DFT (PBEsol) predicts that LaZr2N3 (Immm) has a shear modulus of 99 GPa and a Young's modulus of 252 GPa.

r2SCAN meta-GGA gives YIn3S6 (P2_1/m) a magnetic moment of 0.00 μB per atom.